formula, case, method, remark, result
gas-phase proton-transfer reaction SiH₂Cl₂ + CH₃CH₂OH → SiHCl₂OCH₂CH₃ + H₂, -, ωB97M-V//ωB97X-D3(BJ), this method missed its lab check on activation energies, 298 K activation enthalpy for the singlet channel measured from the separated-reactant asymptote 103.0 kJ mol⁻¹
gas-phase oxidative addition Rh(C₂H₄)(acac) + H₂S -> RhH(C₂H₄)(acac)(SH) (acac = acetylacetonate), acac: acetylacetonate, PBE0-D3(BJ)//ωB97X-D3(BJ), the same calculation in ωB97M-V missed its lab check on activation energies, 298 K activation enthalpy for the singlet channel measured from the separated-reactant asymptote -108.8 kJ mol⁻¹
gas-phase reaction of Ir(cod)Cp with HCOOH giving Ir(HCOO)(cod) and cyclopentadiene, "cod: 1,5-cyclooctadiene", r²SCAN-D4//ωB97X-D3(BJ), "the same calculation in ωB97M-V missed its lab check on activation energies; the saddle lies below the separated products; part of the path wasn't followed, so the barrier may be higher", 298 K activation enthalpy for the singlet channel measured from the separated-reactant asymptote 59.4 kJ mol⁻¹
the gas-phase oxidative addition RhCl(PF3) + HBr → RhHBrCl(PF3), -, r²SCAN-D4//ωB97X-D3(BJ), the same calculation in ωB97M-V missed its lab check on activation energies, "TS enthalpy relative to isolated reactants (triplet surface, T = 298 K) -43.4 kJ mol⁻¹"
the gas-phase silylation CoCl2 + Si2H6 → Co(SiH3)Cl + SiH3Cl, -, r²SCAN-D4//ωB97X-D3(BJ), not checked against measurements; the saddle lies below the separated products, "ΔH_act at 298 K (quartet PES, separated reactants as zero) 41.9 kJ mol⁻¹"
protolytic cleavage of a ligand from PtF₆ by CH₃C(O)OH yielding Pt(CH₃C(O)O)F₅ and HF in the gas phase, -, PW6B95-D3(BJ)//ωB97X-D3(BJ), the same calculation in ωB97M-V missed its lab check on activation energies; strong spin-orbit coupling is left out, "TS enthalpy relative to isolated reactants (triplet surface, T = 298 K) -2.7 kJ mol⁻¹"
the gas-phase ligand exchange RuOF4 + Al(C2H5)3 → RuO(C2H5)F3 + Al(C2H5)2F, -, PW6B95-D3(BJ)//ωB97X-D3(BJ) (ωB97X-V for some structures), not checked against measurements, 298 K activation enthalpy for the singlet channel measured from the separated-reactant asymptote -60.4 kJ mol⁻¹
the gas-phase oxidative addition RhCl(CO)2 + HF → RhHClF(CO)2, -, PW6B95-D3(BJ)//ωB97X-D3(BJ), the same calculation in ωB97M-V missed its lab check on activation energies, 298 K activation enthalpy for the singlet channel measured from the separated-reactant asymptote 60.2 kJ mol⁻¹
formation of ReCl₄ and CH₃Cl from ReCl₅ and CH₃ via gas-phase abstraction, -, ωB97M-V//ωB97X-D3(BJ), this method missed its lab check on activation energies; strong spin-orbit coupling is left out, "ΔH_act at 298 K (quartet PES, separated reactants as zero) 8.8 kJ mol⁻¹"
gas-phase H₂S activation by Rh(CH₂CHCH₂)(CO)₂ through oxidative addition to yield RhH(CH₂CHCH₂)(SH)(CO)₂, -, PW6B95-D3(BJ)//ωB97X-D3(BJ), the same calculation in ωB97M-V missed its lab check on activation energies, 298 K activation enthalpy for the singlet channel measured from the separated-reactant asymptote 68.0 kJ mol⁻¹
gas-phase HBr activation by Pt(CH₃)₂(CO)₂ through oxidative addition to yield PtH(CH₃)₂Br(CO)₂, -, ωB97M-V//ωB97X-D3(BJ), this method missed its lab check on activation energies, 298 K activation enthalpy for the singlet channel measured from the separated-reactant asymptote 107.4 kJ mol⁻¹
"WOCl₄ + Si₂Cl₆ → WO(SiCl₃)Cl₃ + SiCl₄ (silylation, gas phase)", -, PW6B95-D3(BJ)//ωB97X-D3(BJ), not checked against measurements, 298 K activation enthalpy for the singlet channel measured from the separated-reactant asymptote 174.8 kJ mol⁻¹
the gas-phase oxygen transfer Ir(Me-amd)(CO) + N2O → IrO(Me-amd)(CO) + N2, "Me-amd: N,N'-dimethylacetamidinate", PBE0-D3(BJ)//ωB97X-D3(BJ), the same calculation in ωB97M-V missed its lab check on activation energies; strong spin-orbit coupling is left out; a far lower saddle may exist, 298 K activation enthalpy for the singlet channel measured from the separated-reactant asymptote -0.2 kJ mol⁻¹
insertion SiH₂I₂(g) + SiF₂(g) → SiHF₂SiHI₂(g), -, r²SCAN-D4//ωB97X-D3(BJ), the same calculation in ωB97M-V missed its lab check on activation energies, 298 K activation enthalpy for the singlet channel measured from the separated-reactant asymptote 71.1 kJ mol⁻¹
gas-phase proton-transfer reaction Sn(CH₃O)₂Cl₂ + CH₃OH → Sn(CH₃O)₃Cl + HCl, -, PW6B95-D3(BJ)//ωB97X-D3(BJ), the same calculation in ωB97M-V missed its lab check on activation energies; the saddle lies below the separated products, 298 K activation enthalpy for the singlet channel measured from the separated-reactant asymptote 43.0 kJ mol⁻¹
gas-phase protolysis of Si(CH₃)₂(N(CH₃)₂)(OH) with H₂O to Si(CH₃)(N(CH₃)₂)(OH)₂ + CH₄, -, PBE0-D3(BJ)//ωB97X-D3(BJ), the same calculation in ωB97M-V missed its lab check on activation energies, 298 K activation enthalpy for the singlet channel measured from the separated-reactant asymptote 163.4 kJ mol⁻¹